| crystal | space group | method | remark | maximum local magnetic moment [Bohr magnetons] | net magnetization [T] | absolute spin polarisation at the Fermi level [%] | energetic preference for ferromagnetism over the lowest-lying alternative ordering [meV per magnetic atom] |
|---|---|---|---|---|---|---|---|
| Th2Rh3Si5 | Ibam, No. 72 | r²SCAN | the magnetic order is undecided | 0.07 | 0.01 | 12 | 0.0 |